DFT results

HSE06 gives N on O's site next to interstitial H in HfO2 (Pca21) (charge -1, spin 1/2, on the O site with 3 Hf at a mean 2.10 Å, about C1 symmetry, nucleus: Hf with 6 O at 2.03 to 2.25 Å and 1 N at 2.17 Å, 3.53 Å from the atom with the most spin) (remark: hardly checked against measurements for such a metal; this charge is never the stable one; the electron may be partly the host's own; the orbital term is left out, and may be large; the isotropic part lacks core polarization) a principal ¹⁷⁷Hf hyperfine value (smallest in size) of 16.4 MHz, a principal ¹⁷⁷Hf hyperfine value (middle in size) of 16.9 MHz and a principal ¹⁷⁷Hf hyperfine value (largest in size) of 17.8 MHz.